First-principles data

Formula & Symmetry & Case & Method & Remark & γ_surf [J/m²] \\
\hline
FeTiSbO6(110) & P4_2nm, No. 102 & - & r²SCAN+U & - & 0.99 \\
Ba4SrBi3O12 & Im-3m & (100) surface & r²SCAN & - & 0.68 \\
SrTb2Se4(001) & Pnma, No. 62 & - & r²SCAN & - & 0.58 \\
Os3Si7(111) & Im-3m, No. 229 & - & r²SCAN & - & 1.47 \\
Ag2GeS3(010) & Cmc2_1, No. 36 & - & r²SCAN+rVV10 & - & 0.41 \\
Zr3Zn2O(221) & P4_132, No. 213 & - & r²SCAN & - & 1.69 \\
Rb4RuO5 & C2 & (001) surface & r²SCAN & - & 0.33 \\
As2TeSe2(101) & C2/m, No. 12 & - & r²SCAN+rVV10 & - & 0.24 \\
ordered In0.5Ga0.5PS4(001) & P222, No. 16 & - & r²SCAN+rVV10 & - & 0.10 \\
Cu2SiS3(010) & P2_1/c, No. 14 & - & r²SCAN & - & 0.31 \\
LaAsTe(101) & Pnma, No. 62 & - & r²SCAN+D4 & - & 0.78 \\
Cu2CdSnTe2Se2(012) & Fmm2, No. 42 & - & r²SCAN+rVV10 & - & 0.50 \\
CaPb2RuO6(01-12) & R-3, No. 148 & - & r²SCAN & perhaps lowered by a distortion & 0.67 \\
Y2Fe12Co5 & R-3m & (01-12) surface & r²SCAN & - & 2.21 \\
dolomite (CaMg(CO3)2) & - & (10-17) surface & r²SCAN+rVV10 & - & 0.87 \\
AgCuHgGeTe4 & I-4 & (105) surface & r²SCAN+rVV10 & - & 0.49 \\
CuCd2AlS4 & Cm & (11-1) surface & r²SCAN & - & 0.41 \\
KN5(130) & Cmcm, No. 63 & - & r²SCAN & - & 0.01 \\
Hf2CuGe4 & Cmcm & (061) surface & r²SCAN & - & 1.35 \\
inverse spinel Zn2SnO4(101) & Imma, No. 74 & - & r²SCAN & - & 1.18 \\
Sc2Al3(100) & Fdd2, No. 43 & - & r²SCAN & - & 1.41 \\
YGe3(041) & Cmcm, No. 63 & - & r²SCAN & - & 0.92 \\
Sn2OF5(11-2) & C2/m, No. 12 & - & r²SCAN+rVV10 & - & 0.57 \\
cubic ZrW2O8(111) & P2_13, No. 198 & - & r²SCAN & - & 0.61 \\
MnFe8(10-10) & R-3, No. 148 & - & r²SCAN & - & 2.34 \\
Y2CuSn6(131) & Cmmm, No. 65 & - & r²SCAN & - & 0.77 \\
Sr4V4O11 & C2 & (20-3) surface & r²SCAN & - & 1.16 \\
KInO2 & R-3m & (10-14) surface & r²SCAN+rVV10 & - & 0.75 \\
Sm2MgPtO6(010) & P2_1/c, No. 14 & - & r²SCAN & - & 1.81 \\
ThRhSn & P-62m & (10-10) surface & r²SCAN & - & 1.31 \\
Fe5AlSi4 & P4/mmm & (112) surface, no spin & r²SCAN & - & 2.63 \\
Sr2CaAs2(001) & Ibam, No. 72 & - & r²SCAN+rVV10 & - & 0.72 \\